Computed values

crystal; space group; functional; result
cadmium beryllium telluride (Cd4BeTe5); I-4, tetragonal; DFT-r2SCAN; "r2SCAN Boltzmann-transport lattice thermal conductivity κ_l along the best-conducting direction at 300 K 4.05 W m-1 K-1; κ_L(isotopically pure)/κ_L(natural) − 1 (r2SCAN, 300 K) 1.2 %"
CuGaSnSe4; I-4; DFT-r2SCAN; r2SCAN Boltzmann-transport lattice thermal conductivity κ_l along the best-conducting direction at 300 K 6.07 W m-1 K-1
dysprosium platinum oxide (Dy2Pt2O7); Fd-3m, cubic; DFT-r2SCAN; r2SCAN Boltzmann-transport lattice thermal conductivity κ_l along the best-conducting direction at 300 K 17.06 W m-1 K-1
Ag2ZnGeTe4; I-4; r²SCAN+rVV10; r2SCAN Boltzmann-transport lattice thermal conductivity κ_l along the best-conducting direction at 300 K 1.27 W m-1 K-1